Simulation summary

Within HSE, Ir7Ga3 (C2/m) is found to have an atomic volume of 14 Å³ per atom.